Calculated properties

At the r²SCAN level, Heusler AlPd2Sc shows a wavelength of the reflectance dip of 550 nm and a reflectivity at the dip of 31 %.
At the r²SCAN level, Nb2LiB6 in P6/mmm shows a principal EFG component Vzz at the Li site of 0.01 ×10²¹ V/m², a principal EFG component Vzz at the Nb site of 5.45 ×10²¹ V/m², an EFG asymmetry parameter η at the Nb site of 0.00, a magnitude of the Nb quadrupole coupling constant of 42.2 MHz, a maximum niobium nuclear quadrupole resonance (NQR) frequency of 7.03 MHz and a principal EFG component Vzz at the B site of 0.63 ×10²¹ V/m².